Simulation summary

compound, system, theory, remark, result
reactant complex of the gas-phase reaction MoH2Cp2 + SiCl(OSiH3)3 → MoH2CpCl + Si(OSiH3)3(cyclo[CHCHCHCHCH]), singlet; second reactant: a molecular model of a chloride; surface modeled: silica, ωB97X-D3(BJ), -, entropy relative to the separated reactants at 298 K and 1 bar -195.2 J/(mol K); Hirshfeld fragment charge (first reactant) 0.06 e
bare Ru(0001) surface, "reaction [C4H9S]* + Hf(NMe2)4 → NMe2* + [C4H9S]Hf(NMe2)3 (Hf(NMe2)4 = tetrakis(dimethylamido)hafnium) at a full inhibitor layer of butanethiol (bound by BuSH → C4H9S* + ½ H2; 5.7 per nm²), 1.57 nm² cell", rev-vdW-DF2//r2SCAN+rVV10, "not checked against measurements; a surface atom is drawn up, over an unknown barrier; an inhibitor lifts off the surface, over an unknown barrier; from a constrained structure, not a true saddle", transition-state energy relative to the separated reactants 5.15 eV; reaction barrier from the adsorbed state 5.64 eV